3-atom cobalt nucleus on α-cristobalite SiO₂(101) bearing 4.9 single (non-geminal) silanols per nm², lowest form found, unreacted with the surface
functional: r2SCAN+rVV10
remark: this method missed its lab check; may include a change of the surface itself; rests on an intact structure that is metastable against reacting with the surface; the reference is hcp Co, though this method puts fcc lower
E/atom above the bulk metal: 3.00 eV

adsorbed zinc cluster of 5 atoms on clean InP(110), lowest form found, unreacted with the surface
functional: rev-vdW-DF2
remark: the same calculation in r2SCAN+rVV10 missed its lab check; the flat form isn't level
E/atom above the bulk metal: 0.38 eV
per-atom atomisation energy of the adsorbed cluster into gas-phase atoms, leaving the clean slab: 0.73 eV